{"compound": "Y2N", "space_group": "R-3m, rhombohedral", "system": "(0001)-oriented surface", "method": "r2SCAN+rVV10", "workfunction [eV]": 4.0}
{"compound": "AgTe2", "space_group": "Pa-3, cubic", "system": "(100)-oriented surface", "method": "r2SCAN+rVV10", "workfunction [eV]": 5.0}
{"compound": "Sc3Te2S2", "space_group": "C2/m", "system": "(31-1) surface", "method": "r2SCAN+rVV10", "workfunction [eV]": 4.1}
{"compound": "ScCu2P2", "space_group": "P-3m1", "system": "(10-13) surface", "method": "DFT-r2SCAN", "workfunction [eV]": 5.0}
{"compound": "Tb5BiTe5", "space_group": "C2/m, monoclinic", "system": "(101)-oriented surface", "method": "r2SCAN+rVV10", "workfunction [eV]": 3.5}
{"compound": "Cu3As", "space_group": "Pm-3m, cubic", "system": "(110)-oriented surface", "method": "DFT-r2SCAN", "workfunction [eV]": 4.8}
{"compound": "Li4YAs2", "space_group": "R-3m, rhombohedral", "system": "(10-17)-oriented surface", "method": "DFT-PBEsol", "workfunction [eV]": 3.5}
{"compound": "Th3C2O", "space_group": "Immm, orthorhombic", "system": "(103)-oriented surface", "method": "r2SCAN+rVV10", "workfunction [eV]": 2.3}
{"compound": "Zr2CuSi4", "space_group": "Cmcm, orthorhombic", "system": "(171)-oriented surface", "method": "r2SCAN+rVV10", "workfunction [eV]": 4.4}
{"compound": "Er2NiSn6", "space_group": "Cmmm, orthorhombic", "system": "(131)-oriented surface, treated as non-magnetic", "method": "DFT-r2SCAN", "workfunction [eV]": 4.1}
{"compound": "Hg5Pb", "space_group": "Pmmn, orthorhombic", "system": "(130)-oriented surface", "method": "DFT-PBEsol", "workfunction [eV]": 4.2}
{"compound": "Zr5AlSn2", "space_group": "I4/mcm, tetragonal", "system": "(321)-oriented surface", "method": "DFT-PBEsol", "workfunction [eV]": 3.9}